Calculated properties

At the ωB97X-D3(BJ) level, gaseous Te(NHMe)(NEtMe)⁻ (doublet, anion of: (ethylmethylamido)(methylamido)tellurium) shows a charge on the Te atom from Hirshfeld population analysis (HPA) of -0.13 e, a Hirshfeld charge of the NHMe ligand of -0.37 e, a net charge on the NEtMe moiety from Hirshfeld population analysis of -0.49 e, a Te Hirshfeld spin population of 0.50, a NHMe Hirshfeld spin population of 0.25 and a Hirshfeld ρ<sub>spin</sub>(NEtMe) of 0.26.